Calculations on O-site C adjacent to Zr-site Si (C_O–Si_Zr) in monoclinic ZrO2 (charge +2, at a 3-fold site of O, C1 symmetry, local vibrational mode: the highest of 2) with r²SCAN yield a kinetic energy distribution (KED) fraction for the C atom in the defect of 0.67, a fractional contribution to the kinetic energy of the mode from one oxygen atom located 1.42 Å from the defect carbon of 0.18, a kinetic energy distribution (KED) fraction for the Si atom in the defect of 0.07 and a fractional contribution to the kinetic energy of the mode from one oxygen atom located 1.46 Å from the defect carbon of 0.06.
With r²SCAN, we obtain for the metal atom (of those within 4 Å) whose 1s level changes most at an O vacancy (charge +2) in melt-quenched amorphous InGaZnO4 (quench rate 3 K/ps) (remark: such values missed their lab check; a learned potential made the glass; some sites aren't minima in HSE06; some sites include a lasting rearrangement of the glass) an average absolute value of e²qQ/h (C_Q) for ⁷¹Ga at 6 such sites occupied by gallium of 36.0 MHz, an absolute ⁷¹Ga C_Q (lowest of 6 sites where that metal is Ga) of 10.5 MHz, a maximum absolute ⁷¹Ga quadrupolar coupling constant C_Q among 6 sites where that atom is Ga of 65.8 MHz and a 1σ spread in the absolute ⁷¹Ga quadrupole coupling constant C_Q across 6 sites where the atom is Ga of 23.5 MHz.
Calculations on one H2 molecule in a-Nb2O5 (most stable site in a single supercell, center 2.43 Å from the nearest unperturbed host atom, shortest guest–host distance d(H–O) = 2.16 Å) with PBE0-D3(BJ) on r²SCAN+rVV10 geometries (remark: not checked against measurements; a learned potential made the glass) yield an E_sol (vs. free gas, < 0 if bound) of -0.21 eV.
Calculations on the reaction aniline → NHPh* + H* (by N-H scission, opening one of the surface's Si-N bonds) on β-phase Si3N4 (0001) facet with areal densities [Si-H] = 6.0 nm⁻² and [NH] = 6.0 nm⁻² (cell footprint 1.50 nm²) with r²SCAN+rVV10 (remark: not checked against measurements) yield an E(adsorbed products) − E(separated reactants) of 1.08 eV.
Calculations on Ag on Ni's site next to a vacancy of Ni in MnP-type NiSi (Pnma) (in the lowest form on its migration path) with PBEsol (remark: a rival form or path lies close; not checked against measurements) yield an algebraically smallest eigenvalue of Pij, the elastic dipole tensor (positive if the crystal expands) of 2.9 eV, a second-largest principal component of the elastic dipole tensor (positive if the defect expands the lattice) of 4.5 eV and an elastic dipole tensor, max. principal value (> 0 for expansion) of 4.6 eV.
With PBEsol (partly with r²SCAN force constants) + T-matrix and Boltzmann transport, we obtain for O-site N (N_O) in wurtzite ZnO (q = -1, defect density 1×10²⁰ cm⁻³, without phonon-carrier scattering) (remark: the same calculation in r2SCAN missed its lab check on dopants that give free carriers; the defect's scattering is probably a little low; the longest shear waves are probably too slow) a mean phonon-defect scattering rate τ⁻¹ at a frequency of 0.5 THz of 0.0039 ns⁻¹ and a mean phonon-defect scattering rate τ⁻¹ at a frequency of 1 THz of 0.063 ns⁻¹.
Calculations on zinc blende Zn0.67Mg0.33O with Sr on 8.33% of the cation sites (stress-free, one quasi-random Zn28Mg16Sr4O48 cell) with PBEsol (remark: not checked against measurements) yield a unit-cell parameter a of 4.624 angstrom.
Calculations on the gas-phase dissociative electron attachment e⁻ + SiH2(NMe2)2 → SiH(NMe2)2 + H⁻ with B2GP-PLYP-D3(BJ)//ωB97X-D3(BJ) (remark: not checked against measurements) yield a thermochemical reaction threshold ΔE(0 K) of 3.33 eV.
Calculations on interstitial H next to interstitial H in monoclinic HfO2 (P21/c) (net spin 1 μB at charge -1 and 0 μB at charge -2, in a metastable form at charge -1) with r²SCAN (remark: one charge is never the lowest (negative U); it has rearranged away from the named sites; the pair isn't bound at some charges) yield a ΔQ (-1/-2) of 3.65 amu^½ Å and a peak atomic displacement for the -1/-2 charge-state pair of 0.49 angstrom.
Calculations on aluminum and fluorine co-doped monoclinic HfO2 (P21/c) with cation-site and anion-site dopant fractions of 6.25% and 3.12% respectively (fully relaxed Hf30Al2O62F2 supercell, one special quasi-random structure) with r²SCAN+rVV10 yield a mean Bader charge on Al atoms of 2.60 e, a mean Bader charge on Hf atoms of 2.72 e, a mean Bader charge on O atoms of -1.37 e and a mean Bader charge on F atoms of -0.85 e.
With HSE06, we obtain for Al on a lattice site adjacent to a C interstitial (Al_Si–C_i) in diamond cubic Si (charge 0, spin 1/2, about C2v symmetry, nucleus: Si with 3 Si at 2.33 to 2.34 Å and 1 Al at 2.35 Å, 3.51 Å from the atom with the most spin, mean of 2 alike) a N↑ − N↓ in the atom's Voronoi cell of 0.037 electrons, a l = 0 projected spin population in the atom's PAW sphere of 0.004 electrons and an atomic p spin population ρp (PAW sphere) of 0.015 electrons.
With HSE06-D3(BJ)//r²SCAN+rVV10, we obtain for the reaction SiH3CH3(g) → SiH2CH3* + H* (dissociative adsorption) at the two atoms of one dimer (bare Ge and bare Ge) on Si(001)-(2×1):H surface, apart from the reacting sites (cell cross-section 2.36 nm² parallel to the surface) (remark: r2SCAN+rVV10 missed its lab check on barriers) an activation energy from the adsorbed state of 0.55 eV, an apparent activation energy (TS relative to the separated reactants) of 0.00 eV, a reverse activation barrier Ea(rev) of 1.99 eV and an overall reaction barrier, maximum energy rise from any state to a subsequent state of 0.55 eV.
With HSE06 + Boltzmann transport with a constant mean free path, we obtain for La3Pd4Zn4 (Immm, No. 71) (r2SCAN-optimized geometry with lattice parameters a < b < c) (remark: the same calculation in r2SCAN missed its lab check) an ordinary Hall effect (OHE) coefficient in a weak a-axis magnetic field at 295 K (negative for electrons) of -2.75 ×10⁻¹⁰ m³/C, a normal Hall coefficient at 295 K (low field along b, negative for n-type conduction) of -0.044 ×10⁻¹⁰ m³/C, an ordinary part of the weak-field Hall coefficient at 295 K for H//c (RH < 0 if electron-like) of -1.42 ×10⁻¹⁰ m³/C and an orientationally averaged weak-field ordinary Hall coefficient at 295 K of -1.41 ×10⁻¹⁰ m³/C.
With HSE06 + Boltzmann transport with a constant mean free path, we obtain for Li2Rh3B2 (Pbam, No. 55) (geometry optimized at the r²SCAN level, axis convention c < a < b) (remark: the same calculation in r2SCAN missed its lab check; the mean Hall coefficient's sign depends on the scattering that is assumed) an ordinary Hall effect (OHE) coefficient in a weak a-axis magnetic field at 295 K (negative for electrons) of 8.12 ×10⁻¹⁰ m³/C, a normal Hall coefficient at 295 K (low field along b, negative for n-type conduction) of 6.90 ×10⁻¹⁰ m³/C, an ordinary part of the weak-field Hall coefficient at 295 K for H//c (RH < 0 if electron-like) of -14.0 ×10⁻¹⁰ m³/C and an orientationally averaged weak-field ordinary Hall coefficient at 295 K of 0.346 ×10⁻¹⁰ m³/C.
With ωB97X-D3(BJ), we obtain for the gas-phase reaction Mo(MeCp)(CO)2(NO) + C6H5OH → Mo(OC6H5)(CO)2(NO) + MeCpH (second reactant: a molecular model of a phenolic hydroxyl; surface modeled: an oxidised carbon mask, or a resist; MeCpH: 1-methylcyclopentadiene) a r(H–C) for the bond formed in the second product of 1.11 angstrom and a Mayer bond index for the H-C bond formed in the second product of 0.92.
Calculations on the etch step (*O)2SiF2 + HF(g) + HF(g) → (*O)SiF3 + *OH + HF(g) (HF breaking the Si-O back bond, with a second HF as the proton's relay; once the site has reacted with 1 HF) on amorphous SiO2 with 4.1 OH per nm² (at a site where one Si atom starts bonded to F at 1.57, F at 1.58, O at 1.59, O at 1.61 Å, 1.45 nm² cell) with transition-state theory on rev-vdW-DF2//r²SCAN+rVV10 (remark: r2SCAN+rVV10 missed its lab check on barriers; one patch of a glass that a learned potential made; one site of one small amorphous model; the surface is metastable, as it has a lower form) yield a log10 of the rate constant (s⁻¹) from the adsorbed state at 25 °C of -8.0, a log10 of the rate constant (s⁻¹) from the adsorbed state at 250 °C of 0.2 and a log10 of the rate constant (s⁻¹) from the adsorbed state at 600 °C of 4.5.
Calculations on the gas-phase dissociative electron attachment e⁻ + MoCl2(OMe) → MoCl2 + OCH3⁻ with ωB97M-V//ωB97X-D3(BJ) (remark: not checked against measurements) yield a thermochemical reaction threshold ΔE(0 K) of 2.32 eV.
Calculations on an O atom (bonded to 2 In and 2 Ga; 3.40 Å from the defect) at interstitial H (charge +1; as a hydroxyl; nearest metals In at 2.7 Å, Ga at 2.7 Å, In at 2.7 Å, In at 2.8 Å and In at 2.9 Å) in amorphous oxide with a metal composition of In:Ga:Zn = 4:1:1 with r²SCAN (remark: not checked against measurements; a learned potential made the glass; without the cell's charged background, about 0.2 eV higher per unit of positive charge; with the core hole its sign may differ) yield a ΔEB(O 1s, initial state) with respect to the pristine-film O average of -0.05 eV and an initial-state ΔBE(O 1s) vs. the same atom without the defect of 0.06 eV.
With binary-encounter-Bethe (BEB) theory on Hartree-Fock orbitals with an ωB97M-V threshold, we obtain for gaseous FeOF2 (name: difluorooxoiron) (remark: not checked against measurements; its ionization threshold is unsure; Hartree-Fock's electronic state may differ from DFT's) a 12 eV total electron ionisation (EI) cross-section of 0.00199 Å², a 15 eV total electron ionisation (EI) cross-section of 0.0832 Å², a 20 eV total electron ionisation (EI) cross-section of 0.655 Å², a 30 eV total electron ionisation (EI) cross-section of 2.33 Å², a 50 eV total electron ionisation (EI) cross-section of 4.27 Å² and a 70 eV total electron ionisation (EI) cross-section of 5.15 Å².
With HSE06, we obtain for La-site Gd (Gd_La) in hexagonal La2O3 (remark: the carriers may be the host's own) an emission linewidth at room temperature for hole capture by the -1 charge state of 0.58 eV.
Calculations on Be-site Sb (Sb_Be) in α-BeO with DD-RSH-CAM yield a shortest Sb–O bond length, q = +3 of 1.85 angstrom, a displacement of Sb from the lattice site in charge state +3 of 0.22 angstrom, a shortest Sb–O bond length, q = +2 of 1.93 angstrom, a displacement of Sb from the lattice site in charge state +2 of 0.05 angstrom, a shortest Sb–O bond length, q = +1 of 2.01 angstrom and a displacement of Sb from the lattice site in charge state +1 of 0.05 angstrom.
Calculations on O-site N adjacent to a missing O atom (N_O–v_O) in rutile GeO2 (charge +1, atom: O with 3 Ge at 1.76 to 1.87 Å, 3.9 Å from the defect) with r²SCAN ΔSCF (remark: such values missed their lab check) yield a binding-energy shift of the O 1s photoemission peak from its position in the defect-free material of 0.99 eV, an initial-state O 1s binding-energy shift with respect to the pristine crystal of 0.80 eV and a ΔEB(O 1s) due to final-state effects (vs. the pristine host) of 0.19 eV.
With r²SCAN molecular dynamics, we obtain for the recoil ejection of O from the surface of W(110), with half a layer of O in threefold hollows (2×1) (one trajectory with 7.778 eV imparted along the outward normal to the topmost atom, O, held to the surface by 3 O-W bonds, 1.13 nm² surface cell at 0 K) an attractive force drawing O back to the surface after 5.77 fs of 5.32 eV/Å, an attractive force drawing O back to the surface after 12.93 fs of 5.14 eV/Å, an attractive force drawing O back to the surface after 23.18 fs of 1.85 eV/Å, an attractive force drawing O back to the surface after 34.59 fs of 1.07 eV/Å and an attractive force drawing O back to the surface after 51.92 fs of 0.45 eV/Å.
With a collision-limit estimate on r²SCAN-D4//PBE0-D3(BJ) with Lindemann falloff, we obtain for the gas-phase reaction CH3CHCHCCH → CH2CHCHCCH + H (remark: not checked against measurements) a log10 of the upper-bound rate coefficient in s⁻¹ (300 °C, 100 Pa N2 buffer gas) of -12.5.